Sr3NiH2O3 in Pmm2 was studied in DFT (r2SCAN), where its computed direct gap Eg^dir equals 1.84 eV.
Ca4LaSbTe4 in Cmmm was studied in DFT (r2SCAN), where its computed direct gap Eg^dir equals 0.67 eV.
Within DFT-PBE, Pb6Ge4Te5S5 in Cm, No. 8 is found to have a computed direct gap Eg^dir of 0.57 eV.
Sr2PdO3 in Immm, No. 71 was studied in hybrid DFT (HSE06), where its computed direct gap Eg^dir equals 2.31 eV.